| compound | symmetry | system | functional | remark | result |
|---|---|---|---|---|---|
| α-Ga2O3 | R-3c | interstitial Pd | DFT-HSE06 | a further charge may be stable; a lower state may be missing; this method missed its lab check | q_min (lowest stable charge state) 0.00 e |
| cyclo[CH(O)CHCHCHCH]* → CHCHCHCHCHO* on Pt(111) | - | - | harmonic transition-state theory on RPBE//rev-vdW-DF2 | - | lg(k_fwd/s⁻¹) at 200 °C 5.0; lg(k_fwd/s⁻¹) at 300 °C 6.5; lg(k_fwd/s⁻¹) at 400 °C 7.6; base-10 logarithm of the reverse reaction rate constant in s⁻¹ at 300 °C 1.6 |
| α-cristobalite SiO2(101) with 4.9 single silanols per nm² | - | band of the bend of OH bonded to Hf and Ta (mixed with the Ta-O stretch of OH bonded to Ta; bend of OH bonded to Ta; the higher in wavenumber of 2 such; 2 modes per cell) at the reacting site after the step Ta-O-H* + HfCl4 → Ta-O-HfCl3* + HCl (earlier: TaCl5 binds at O-H and loses Cl as HCl, then H2O replaces the grafted group's Cl with OH, releasing HCl (four times)), 1.6 nm² cell | rev-vdW-DF2 | not checked against measurements; the product may have lower forms | IR intensity per cell from the dynamic dipole normal to the surface 28 km/mol |
| CH3NCH/IrSi(011) (b < a < c setting, Si-terminated) with 7.6 Si/nm² preadsorbed | - | 1.57 nm² cell | rev-vdW-DF2 | this method missed its lab check on clean surfaces | formation energy E_f with respect to gaseous CH4, NH3 and H2 0.64 eV; adsorption energy penalty vs. the clean surface (positive = weaker binding) -0.83 eV |